DFT-r2SCAN predicts that LiAl2O4 in #227 has a mass per unit volume of 3.20 g/cc, an energy relative to competing phases of 216 meV atom⁻¹, a crystal binding energy relative to isolated atoms of 5.55 eV per atom and a Fermi-level density of states of 0.17 per eV per atom.

r²SCAN+rVV10 predicts that TiSn3Sb5 in #218 has a mass per unit volume of 6.85 g/cc, an energy relative to competing phases of 23 meV atom⁻¹, a crystal binding energy relative to isolated atoms of 3.39 eV per atom and a Fermi-level density of states of 0.27 per eV per atom.

DFT-r2SCAN gives Mn4Ir2H11 in #1 a mass per unit volume of 7.12 g/cc, an energy relative to competing phases of -6 meV atom⁻¹ and a crystal binding energy relative to isolated atoms of 3.26 eV per atom.

DFT-r2SCAN predicts that InOsO4 in P21/c has a mass per unit volume of 8.64 g/cc, an energy relative to competing phases of 1 meV atom⁻¹ and a crystal binding energy relative to isolated atoms of 5.05 eV per atom.

r²SCAN+U gives Ba2BiCoO5 in #1 a mass per unit volume of 6.87 g/cc.

DFT-r2SCAN gives ZrTiCr2Ge2 in Pmc21 a mass per unit volume of 6.60 g/cc, an energy relative to competing phases of 53 meV atom⁻¹, a crystal binding energy relative to isolated atoms of 4.68 eV per atom and a Fermi-level density of states of 0.54 per eV per atom.

Measurements on CuFeSe2 (I-42d) find a density of 5.45 g/cm³ (eskebornite, X-ray density). DFT-r2SCAN predicts that CuFeSe2 in I-42d has a mass per unit volume of 5.46 g/cc, an energy relative to competing phases of 29 meV atom⁻¹ and a crystal binding energy relative to isolated atoms of 3.76 eV per atom.

DFT-r2SCAN gives CaMnTiN3 in #9 a mass per unit volume of 3.81 g/cc, an energy relative to competing phases of 106 meV atom⁻¹, a crystal binding energy relative to isolated atoms of 5.24 eV per atom and a Fermi-level density of states of 0.21 per eV per atom.

r²SCAN+rVV10 predicts that MnCuZnP2 in #1 has a mass per unit volume of 5.69 g/cc, an energy relative to competing phases of 98 meV atom⁻¹, a crystal binding energy relative to isolated atoms of 3.53 eV per atom and a Fermi-level density of states of 0.27 per eV per atom.

r²SCAN+rVV10 predicts that Cu3Cd2Zn in #166 has a mass per unit volume of 9.21 g/cc, an energy relative to competing phases of -2 meV atom⁻¹, a crystal binding energy relative to isolated atoms of 2.85 eV per atom and a Fermi-level density of states of 0.32 per eV per atom.

DFT-r2SCAN gives Y4Co9Ni4Cu4Al3 in #191 a mass per unit volume of 7.04 g/cc, a crystal binding energy relative to isolated atoms of 4.55 eV per atom and a Fermi-level density of states of 0.551 per eV per atom.

r²SCAN+rVV10 gives ZnCr2ZrSe6 in #8 a mass per unit volume of 5.34 g/cc, an energy relative to competing phases of 98 meV atom⁻¹ and a crystal binding energy relative to isolated atoms of 4.11 eV per atom.

DFT-r2SCAN predicts that CaCr2Bi2 in #164 has a mass per unit volume of 6.65 g/cc, an energy relative to competing phases of 175 meV atom⁻¹, a crystal binding energy relative to isolated atoms of 2.92 eV per atom and a Fermi-level density of states of 0.30 per eV per atom.

r²SCAN+rVV10 gives SnSe7 in #5 a mass per unit volume of 4.55 g/cc, an energy relative to competing phases of 119 meV atom⁻¹ and a crystal binding energy relative to isolated atoms of 2.85 eV per atom.

DFT-r2SCAN gives CrRuAl3 in #107 a mass per unit volume of 5.52 g/cc, an energy relative to competing phases of 98 meV atom⁻¹, a crystal binding energy relative to isolated atoms of 4.57 eV per atom and a Fermi-level density of states of 0.23 per eV per atom.

r²SCAN+rVV10 gives MgAlSb in #8 a mass per unit volume of 3.79 g/cc, an energy relative to competing phases of 94 meV atom⁻¹, a crystal binding energy relative to isolated atoms of 3.02 eV per atom and a Fermi-level density of states of 0.16 per eV per atom.

In experiments on SrCuO2 (Cmcm), the density is 5.32 g/cm³ (single crystal, X-ray density). DFT-r2SCAN gives SrCuO2 in #63 a mass per unit volume of 5.34 g/cc and a crystal binding energy relative to isolated atoms of 4.78 eV per atom.

r²SCAN+rVV10 gives CmSeI in Pmmn a mass per unit volume of 6.83 g/cc, an energy relative to competing phases of 26 meV atom⁻¹ and a crystal binding energy relative to isolated atoms of 4.57 eV per atom.

DFT-r2SCAN gives Ti6MnGe in #115 a mass per unit volume of 5.32 g/cc, an energy relative to competing phases of 57 meV atom⁻¹, a crystal binding energy relative to isolated atoms of 4.63 eV per atom and a Fermi-level density of states of 1.10 per eV per atom.

DFT-r2SCAN predicts that Ni7Fe10TiO24 in #12 has a mass per unit volume of 5.51 g/cc, an energy relative to competing phases of 82 meV atom⁻¹ and a crystal binding energy relative to isolated atoms of 5.21 eV per atom.

r²SCAN+rVV10 predicts that LaW2As5 in #2 has a mass per unit volume of 9.01 g/cc, an energy relative to competing phases of 46 meV atom⁻¹, a crystal binding energy relative to isolated atoms of 5.04 eV per atom and a Fermi-level density of states of 0.13 per eV per atom.

DFT-r2SCAN gives Mo2Mn2CuAl2B2 in #65 a mass per unit volume of 6.67 g/cc, an energy relative to competing phases of 66 meV atom⁻¹, a crystal binding energy relative to isolated atoms of 4.92 eV per atom and a Fermi-level density of states of 0.31 per eV per atom.

DFT-r2SCAN predicts that Li6Nb4Mn5H30 in #44 has a mass per unit volume of 4.00 g/cc, an energy relative to competing phases of 19 meV atom⁻¹, a crystal binding energy relative to isolated atoms of 2.91 eV per atom and a Fermi-level density of states of 0.12 per eV per atom.

r²SCAN+U gives AgCuRhTiO4 in #8 a mass per unit volume of 6.41 g/cc, an energy relative to competing phases of 92 meV atom⁻¹ and a Fermi-level density of states of 0.13 per eV per atom.

r²SCAN+U gives CuNiPtO4 in #91 a mass per unit volume of 8.43 g/cc and a Fermi-level density of states of 0.086 per eV per atom.

DFT-r2SCAN gives Ti2Mo3Al5 in #8 a mass per unit volume of 5.61 g/cc, an energy relative to competing phases of 50 meV atom⁻¹, a crystal binding energy relative to isolated atoms of 4.76 eV per atom and a Fermi-level density of states of 0.47 per eV per atom.

r²SCAN+rVV10 predicts that WOI2 in Pm has a mass per unit volume of 6.65 g/cc, an energy relative to competing phases of 245 meV atom⁻¹ and a crystal binding energy relative to isolated atoms of 4.22 eV per atom.

DFT-r2SCAN predicts that Lu2MoO6 in #15 has a mass per unit volume of 8.21 g/cc and a crystal binding energy relative to isolated atoms of 6.65 eV per atom.

r²SCAN+rVV10 gives V2OS3 in P-6m2 a mass per unit volume of 3.87 g/cc, an energy relative to competing phases of 235 meV atom⁻¹, a crystal binding energy relative to isolated atoms of 4.90 eV per atom and a Fermi-level density of states of 0.16 per eV per atom.

DFT-r2SCAN predicts that Ba7Ru3Nb4O21 in #146 has a mass per unit volume of 6.96 g/cc, an energy relative to competing phases of 33 meV atom⁻¹, a crystal binding energy relative to isolated atoms of 6.15 eV per atom and a Fermi-level density of states of 0.22 per eV per atom.

r²SCAN+rVV10 gives InSn3Sb in #12 a mass per unit volume of 5.62 g/cc, a crystal binding energy relative to isolated atoms of 3.20 eV per atom and a Fermi-level density of states of 0.008 per eV per atom.

DFT-r2SCAN predicts that TiMo3Sn2 in P3m1 has a mass per unit volume of 7.42 g/cc, an energy relative to competing phases of 51 meV atom⁻¹, a crystal binding energy relative to isolated atoms of 4.76 eV per atom and a Fermi-level density of states of 0.38 per eV per atom.